DFT results

## CsBePO4 in No. 62, p-type carriers
r2SCAN + spin-orbit coupling results
S (600 K, doping 1e+18 cm⁻³): 714 μV K⁻¹
S (600 K, doping 1e+19 cm⁻³): 516 μV K⁻¹
S (600 K, doping 1e+20 cm⁻³): 318 μV K⁻¹
S (600 K, doping 1e+21 cm⁻³): 125 μV K⁻¹

## 15R-SiC, p-type carriers
HSE06 + spin-orbit coupling results
S (600 K, doping 1e+21 cm⁻³): 113 μV K⁻¹

## SrMgZnF6 in No. 163, p-type carriers
HSE06 + spin-orbit coupling results
remark: The holes are so heavy that they may hop rather than move in bands, which the calculation assumes
S (600 K, doping 1e+18 cm⁻³): 879 μV K⁻¹
S (600 K, doping 1e+19 cm⁻³): 681 μV K⁻¹
S (600 K, doping 1e+20 cm⁻³): 482 μV K⁻¹
S (600 K, doping 1e+21 cm⁻³): 284 μV K⁻¹

## Ba2VN3 in No. 64, p-type carriers
r2SCAN + spin-orbit coupling results
S (600 K, doping 1e+18 cm⁻³): 690 μV K⁻¹
S (600 K, doping 1e+19 cm⁻³): 492 μV K⁻¹
S (600 K, doping 1e+20 cm⁻³): 300 μV K⁻¹
S (600 K, doping 1e+21 cm⁻³): 146 μV K⁻¹

## Ba2P2TeO9 in No. 2, CB electrons
HSE06 + spin-orbit coupling results
S (600 K, doping 1e+18 cm⁻³): -662 μV K⁻¹
S (600 K, doping 1e+19 cm⁻³): -464 μV K⁻¹
S (600 K, doping 1e+20 cm⁻³): -266 μV K⁻¹
S (600 K, doping 1e+21 cm⁻³): -72 μV K⁻¹

## defect chalcopyrite CdGa2Se4 in No. 82, CB electrons
HSE06 + spin-orbit coupling results
S (600 K, doping 1e+18 cm⁻³): -361 μV K⁻¹
S (600 K, doping 1e+19 cm⁻³): -176 μV K⁻¹
S (600 K, doping 1e+20 cm⁻³): -55 μV K⁻¹

## K5Te3 in No. 87, p-type carriers
HSE06 + spin-orbit coupling results
remark: The holes are so heavy that they may hop rather than move in bands, which the calculation assumes
S (600 K, doping 1e+18 cm⁻³): -499 μV K⁻¹
S (600 K, doping 1e+19 cm⁻³): 469 μV K⁻¹
S (600 K, doping 1e+20 cm⁻³): 352 μV K⁻¹
S (600 K, doping 1e+21 cm⁻³): 151 μV K⁻¹

## Ti2Pt2GaSb in No. 122, p-type carriers
HSE06 + spin-orbit coupling results
S (600 K, doping 1e+18 cm⁻³): 723 μV K⁻¹
S (600 K, doping 1e+19 cm⁻³): 525 μV K⁻¹
S (600 K, doping 1e+20 cm⁻³): 328 μV K⁻¹
S (600 K, doping 1e+21 cm⁻³): 143 μV K⁻¹

## Ba2CdAs2 in Cmc21, holes
HSE06 + spin-orbit coupling results
S (600 K, doping 1e+18 cm⁻³): 537 μV K⁻¹
S (600 K, doping 1e+19 cm⁻³): 344 μV K⁻¹
S (600 K, doping 1e+20 cm⁻³): 180 μV K⁻¹
S (600 K, doping 1e+21 cm⁻³): 70 μV K⁻¹

## LaYO2Se in No. 11, CB electrons
HSE06 + spin-orbit coupling results
S (600 K, doping 1e+18 cm⁻³): -628 μV K⁻¹
S (600 K, doping 1e+19 cm⁻³): -430 μV K⁻¹
S (600 K, doping 1e+20 cm⁻³): -240 μV K⁻¹
S (600 K, doping 1e+21 cm⁻³): -96 μV K⁻¹

## CuScTiS4 in Imma, electrons
HSE06 + spin-orbit coupling results
S (600 K, doping 1e+18 cm⁻³): -105 μV K⁻¹
S (600 K, doping 1e+19 cm⁻³): -272 μV K⁻¹
S (600 K, doping 1e+20 cm⁻³): -144 μV K⁻¹
S (600 K, doping 1e+21 cm⁻³): -75 μV K⁻¹

## Ca2MgSi2O7 in No. 113, CB electrons
r2SCAN + spin-orbit coupling results
S (600 K, doping 1e+18 cm⁻³): -494 μV K⁻¹
S (600 K, doping 1e+19 cm⁻³): -299 μV K⁻¹
S (600 K, doping 1e+20 cm⁻³): -125 μV K⁻¹

## CsSH in I4/m, holes
r2SCAN + spin-orbit coupling results
S (600 K, doping 1e+18 cm⁻³): 756 μV K⁻¹
S (600 K, doping 1e+19 cm⁻³): 558 μV K⁻¹
S (600 K, doping 1e+20 cm⁻³): 364 μV K⁻¹
S (600 K, doping 1e+21 cm⁻³): 194 μV K⁻¹

## Mg2B2O5 in No. 2, CB electrons
HSE06 + spin-orbit coupling results
S (600 K, doping 1e+18 cm⁻³): -490 μV K⁻¹
S (600 K, doping 1e+19 cm⁻³): -295 μV K⁻¹
S (600 K, doping 1e+20 cm⁻³): -122 μV K⁻¹

## wurtzite-derived Zn3MoN4, CB electrons
r2SCAN + spin-orbit coupling results
S (600 K, doping 1e+18 cm⁻³): -775 μV K⁻¹
S (600 K, doping 1e+19 cm⁻³): -577 μV K⁻¹
S (600 K, doping 1e+20 cm⁻³): -379 μV K⁻¹
S (600 K, doping 1e+21 cm⁻³): -186 μV K⁻¹

## NdPdAs in No. 194, CB electrons
r2SCAN + spin-orbit coupling results
remark: The undoped crystal's own electrons and holes change the coefficient by 10 μV/K or more up to 10²¹ per cm³ at 300 K, up to 10²¹ at 600 K and up to 10²¹ at 900 K, and the second set's often at heavier doping and lower temperature too. Those values hang on the overlap, and on giving electrons and holes the same relaxation time. r2SCAN can close a real gap. In the DFT code and without spin-orbit coupling, HSE06 gives these bands no gap
S (600 K, doping 1e+18 cm⁻³): -13 μV K⁻¹
S (600 K, doping 1e+19 cm⁻³): -13 μV K⁻¹
S (600 K, doping 1e+20 cm⁻³): -16 μV K⁻¹
S (600 K, doping 1e+21 cm⁻³): -34 μV K⁻¹

## LiInP2O7 in No. 4, p-type carriers
HSE06 + spin-orbit coupling results
remark: The holes are so heavy that they may hop rather than move in bands, which the calculation assumes
S (600 K, doping 1e+18 cm⁻³): 812 μV K⁻¹
S (600 K, doping 1e+19 cm⁻³): 613 μV K⁻¹
S (600 K, doping 1e+20 cm⁻³): 414 μV K⁻¹
S (600 K, doping 1e+21 cm⁻³): 214 μV K⁻¹

## ZrTe3 in No. 11, p-type carriers
r2SCAN + spin-orbit coupling results
remark: The undoped crystal's own electrons and holes change the coefficient by 10 μV/K or more up to 10²¹ per cm³ at 300 K, up to 10²¹ at 600 K and up to 10²¹ at 900 K, and the second set's often at heavier doping and lower temperature too. Those values, of which some even have their sign reversed, hang on the overlap, and on giving electrons and holes the same relaxation time. r2SCAN can close a real gap. HSE06 gives these bands no gap
S (600 K, doping 1e+18 cm⁻³): -35 μV K⁻¹
S (600 K, doping 1e+19 cm⁻³): -36 μV K⁻¹
S (600 K, doping 1e+20 cm⁻³): -37 μV K⁻¹
S (600 K, doping 1e+21 cm⁻³): -50 μV K⁻¹

## ZnIn2TeSe3 in No. 1, p-type carriers
HSE06 + spin-orbit coupling results
S (600 K, doping 1e+18 cm⁻³): 532 μV K⁻¹
S (600 K, doping 1e+19 cm⁻³): 337 μV K⁻¹
S (600 K, doping 1e+20 cm⁻³): 170 μV K⁻¹
S (600 K, doping 1e+21 cm⁻³): 77 μV K⁻¹

## Ti2Ni2AlSb in No. 122, p-type carriers
HSE06 + spin-orbit coupling results
S (600 K, doping 1e+18 cm⁻³): 627 μV K⁻¹
S (600 K, doping 1e+19 cm⁻³): 604 μV K⁻¹
S (600 K, doping 1e+20 cm⁻³): 408 μV K⁻¹
S (600 K, doping 1e+21 cm⁻³): 212 μV K⁻¹

## ThTi2O6 in No. 15, p-type carriers
r2SCAN + spin-orbit coupling results
S (600 K, doping 1e+18 cm⁻³): 811 μV K⁻¹
S (600 K, doping 1e+19 cm⁻³): 612 μV K⁻¹
S (600 K, doping 1e+20 cm⁻³): 414 μV K⁻¹
S (600 K, doping 1e+21 cm⁻³): 217 μV K⁻¹

## CuScS2 in No. 156, p-type carriers
r2SCAN + spin-orbit coupling results
remark: The undoped crystal's own electrons and holes change the coefficient by 10 μV/K or more up to 10¹⁸ per cm³ at 900 K, and the second set's often at heavier doping and lower temperature too. Those values hang on the gap, and on giving electrons and holes the same relaxation time. r2SCAN usually makes a gap too narrow. HSE06 gives these bands a gap of 1.89 eV
S (600 K, doping 1e+18 cm⁻³): 669 μV K⁻¹
S (600 K, doping 1e+19 cm⁻³): 472 μV K⁻¹
S (600 K, doping 1e+20 cm⁻³): 280 μV K⁻¹
S (600 K, doping 1e+21 cm⁻³): 118 μV K⁻¹

## RbMo3Se3 in No. 176, CB electrons
r2SCAN + spin-orbit coupling results
remark: The undoped crystal's own electrons and holes change the coefficient by 10 μV/K or more up to 10²⁰ per cm³ at 300 K, up to 10²⁰ at 600 K and up to 10²¹ at 900 K, and the second set's often at heavier doping and lower temperature too. Those values hang on the gap, and on giving electrons and holes the same relaxation time. r2SCAN can close a real gap. HSE06 gives these bands no gap
S (600 K, doping 1e+18 cm⁻³): -3 μV K⁻¹
S (600 K, doping 1e+19 cm⁻³): -3 μV K⁻¹
S (600 K, doping 1e+20 cm⁻³): -7 μV K⁻¹
S (600 K, doping 1e+21 cm⁻³): -12 μV K⁻¹

## Ag3Bi3SnSe8 in No. 166, p-type carriers
r2SCAN + spin-orbit coupling results
remark: The undoped crystal's own electrons and holes change the coefficient by 10 μV/K or more up to 10¹⁹ per cm³ at 300 K, up to 10²⁰ at 600 K and up to 10²⁰ at 900 K, and the second set's often at heavier doping and lower temperature too. Those values hang on the gap, and on giving electrons and holes the same relaxation time. r2SCAN usually makes a gap too narrow. HSE06 gives these bands a gap of 0.45 eV
S (600 K, doping 1e+18 cm⁻³): 104 μV K⁻¹
S (600 K, doping 1e+19 cm⁻³): 148 μV K⁻¹
S (600 K, doping 1e+20 cm⁻³): 214 μV K⁻¹
S (600 K, doping 1e+21 cm⁻³): 110 μV K⁻¹